## amorphous GeSe2, one He atom, at one cell's bottleneck, in a ring of 10 Ge and 10 Se atoms, centred 2.5 Å from the nearest atom of the undisturbed glass, closest contact He to Se 2.70 Å
r2SCAN on r2SCAN+rVV10 geometries results
remark: not checked against measurements; a learned potential made the glass
Ea for permeation (highest transition state on the easiest route through the glass vs. the free gas): 0.24 eV
diffusion energy barrier ΔE_diff (top of the easiest pathway through the glass, with the lowest-energy site as zero): 0.23 eV

## borosilicate glass with four B to 15 Si (modelled as Si30B8O72), one N2 molecule
rev-vdW-DF2 on r2SCAN+rVV10 geometries results
remark: not checked against measurements; the glass is a bond-switching model
activation energy for permeation, from the gas phase to the top of the easiest path through the glass (median of 5 cells): 0.87 eV
median diffusion activation energy ED (5 cells, maximum along the most favourable pathway through the glass, measured from the most stable site): 1.18 eV

## amorphous phase of Ga2O3, one Ar atom, at one cell's bottleneck, in a ring of 5 Ga and 5 O atoms, centred 1.12 Å from the nearest atom of the undisturbed glass, closest contact Ar to O 2.57 Å
r2SCAN on r2SCAN+rVV10 geometries results
remark: not checked against measurements; a learned potential made the glass; bonds of the glass change; a lower path may be missing
Ea for permeation (highest transition state on the easiest route through the glass vs. the free gas): 4.39 eV
diffusion energy barrier ΔE_diff (top of the easiest pathway through the glass, with the lowest-energy site as zero): 2.62 eV